DFT results

| Crystal | Space group | Case | Functional | Calculated band gap [eV] |
|---|---|---|---|---|
| Y6Ga2Al | P-62m | (10-10) surface, 20.2 Å film | HSE12s | 0.0 |
| monoclinic TiSe₂S | P2₁/m | - | r2SCAN+D3(BJ) | 0.2 |